Zn2HgSe3 in P1; DFT-LDA (remark: doubtful: the gap is so narrow that the bands may be inverted); harmonic mean of the directional hole effective masses: 0.438 mₑ